First-principles data

MgHg2SeTe2 [P3m1] by PBE0 → calculated direct gap E_g,dir 0.904 eV
rhombohedral CaGa2Bi2O7 [R32] by SOGGA → direction-averaged optical dielectric constant 4.059, static refractive index n(0) averaged over directions 2.015, Δn (n_e − n_o) -0.183
Cs2TiBr6 [Fm-3m], on the lattice of Cs2ZrBr6 by HSE → calculated direct gap E_g,dir 2.906 eV
trigonal WNbCSn [P-3m1] by PBEsol+DMFT → largest long-lived d-shell local moment in the paramagnetic state 0.060 μB, instantaneous d-shell moment (maximum over sites) 1.705 μB, m*/m_band 1.041
tetragonal Ta3MnRh4 [I4/mmm] by r²SCAN+rVV10 (remark: doubtful: it includes the strain energy of another functional's geometry) → formation energy per atom -0.48 eV/atom
monoclinic MgZnCdSeTe2 [C2] by GGA-PBEsol → average electron effective mass 0.10 m_0
cubic GeC2N4 [Pn-3m], constrained to the SiC2N4 lattice by vdW-DF3-opt2 (remark: without LO-TO splitting) → top zone-centre optical mode 2641 cm-1
hexagonal barium sulfide (BaS) [P63/mmc] by HSE (remark: doubtful: it includes the strain energy of another functional's geometry) → formation energy per atom -2.23 eV/atom [lab value: BaS (Fm-3m): formation enthalpy -460 kJ/mol, or -2.38 eV/atom (298 K)]
hexagonal CaAuAs [P-6m2] by GGA-PBEsol → calculated energy band gap 0.00 eV
monoclinic TeSe2 [C2/m], uniaxial strain ε = -1% along [001] by rVV10 (remark: without LO-TO splitting) → top zone-centre optical mode 179 cm-1
SnGe5S2Te4 [Cm], +1% uniaxial strain along [100] by GGA-PBEsol (remark: without LO-TO splitting) → top zone-centre optical mode 204 cm-1
cubic RhAu3 [Pm-3m] by SCAN+rVV10 → electronic density of states near the Fermi level (within about 0.4 eV) 0.932 states/eV per atom, enthalpy of mixing ΔH_mix with respect to pure Fm-3m gold and Fm-3m rhodium 145.0 meV per atom
tetragonal FeNi4 [I4/m] by RPA@PBEsol (remark: doubtful: it includes the strain energy of another functional's geometry) → formation energy per atom -0.05 eV/atom
ilmenite-type zinc metatitanate [R-3], uniaxial strain ε = +2.25% along [0001] by LDA → energy relative to the unstrained structure 3.300 meV per atom, uniaxial normal stress (compression negative) 4.892 GPa
tetragonal Ti2NiB2 [P4/mbm] by r²SCAN → bulk resistivity at room temperature 48.4 micro-ohm cm
rhombohedral niobium indium carbide (Nb2InC) [R3m] by r²SCAN+SOC → electronic density of states near the Fermi level (within about 0.4 eV) 0.381 states/eV per atom
orthorhombic TiPt5 [Cmmm] by BEEF-vdW → formation energy per atom -0.59 eV/atom
Ga2BAs3 [Imm2], on the lattice of Ga2BP3 by r²SCAN → calculated direct gap E_g,dir 1.119 eV
tetragonal HfMoGa [I4mm] by GGA-PBEsol → B_0 165 GPa
orthorhombic Mg3Hf2TiIr3Ga3 [Imm2] by r²SCAN → static ε_r 33.8
Mn3PtN antiperovskite by BEEF-vdW (remark: not the ground state; without LO-TO splitting) → top zone-centre optical mode 535 cm-1
RbAg3Mg4Sb4 [I4mm] by HSE → electronic density of states near the Fermi level (within about 0.4 eV) 0.167 states/eV per atom
hexagonal Sc6RhP2 [P-62m] by optB88-vdW → formation energy per atom -0.97 eV/atom
rhombohedral zinc cyanamide (ZnCN2) [R-3m], (11-20) biaxial strain, ε = -2.4% by PET-MAD-S 1.6 (machine-learned potential) → energy relative to the unstrained structure 10.50 meV per atom, avg. in-plane stress (+ = tension) -6.769 GPa